Computed values

Q: What does PBEsol ΔSCF on r²SCAN+rVV10 geometries give for a C atom (bonded to 3 H and Zn, and to Hf of the surface) of intact adsorbed ZnMe2 on (1̄11)-oriented monoclinic HfO₂ after surface hydroxylation (2.3 × 10¹⁴ terminal and 2.3 × 10¹⁴ bridging OH groups/cm²) (coverage 0.76 × 10¹⁴ cm⁻²) (remark: its lab check passed, but had no case like this)?
A: The C 1s binding energy (referenced to the vacuum level of the adsorbate-free surface, calibrated to one measured line) is 288.80 eV.